{"formula": "ordered NbSnTe2.5S0.5Se", "sg": "Cm, #8", "xc": "r2SCAN+rVV10", "crystallographic density Dx [g/cm^3]": 6.033, "mean nearest-neighbour distance [Å]": 2.680, "lattice constant a [Å]": 12.81, "b-axis length [Å]": 7.468, "lattice constant c [Å]": 9.550, "lattice angle β of the conventional cell [°]": 131.1}
{"formula": "Sr2MgPoO6", "sg": "C2/m, #12", "case": "point defect Te_Po, 1 in 4", "xc": "HSE", "remark": "doubtful: the cell isn't fully relaxed", "substitutional energy [eV]": -2.6}
{"formula": "V2Pd", "sg": "Fmmm, #69", "xc": "HSE", "calculated bandgap energy [eV]": 0.0}
{"formula": "Ni3Fe(110) slab", "sg": "P4/mmm, #123", "case": "5.2 Å film", "xc": "HSE12s", "DOS within ~0.2 eV of EF [states/eV per atom]": 0.235, "spin polarization around the Fermi energy [%]": 3.66, "maximum local spin moment [μ_B]": 3.523}
{"formula": "IrRhPd(10-10) slab", "sg": "P-3m1, #164", "case": "7.0 Å film", "xc": "GGA-PBEsol", "DOS within ~0.2 eV of EF [states/eV per atom]": 1.496}
{"formula": "Mg2YCu9", "sg": "C2/m", "case": "neutral Cu-on-Mg antisite, 36-atom cell", "xc": "HSE12", "DOS within ~0.4 eV of EF [states/eV per atom]": 0.292}
{"formula": "MgIrCoAl(110) slab", "sg": "F-43m, #216", "case": "8.4 Å film", "xc": "HSE", "remark": "doubtful", "WF [eV]": 4.2}
{"formula": "ZnIn2SnN4", "sg": "Pmm2, #25", "xc": "GAM", "compression modulus [GPa]": 109}
{"formula": "SrRuZnP(101) slab", "sg": "P4/nmm, #129", "case": "11.1 Å film", "xc": "r2SCAN+D3(BJ)-ATM", "γ_surf [J m-2]": 0.9}
{"formula": "NbW6Al", "sg": "C2/m, #12", "xc": "r²SCAN", "DOS within ~0.4 eV of EF [states/eV per atom]": 0.584}
{"formula": "W2MoS4Te2", "sg": "Cm, #8", "xc": "LDA", "remark": "doubtful: it includes the strain energy of another functional's geometry", "heat of formation [eV per atom]": -0.8}
{"formula": "Al6As5Sb", "sg": "Pm", "case": "neutral Al vacancy (site 2 of 6), 24-atom cell", "xc": "r²SCAN", "remark": "doubtful: the moment doesn't fit the electron count, so bands are partly filled on this k-mesh", "net μ_spin per cell [μ_B]": 0.653, "maximum local spin moment [μ_B]": 0.084}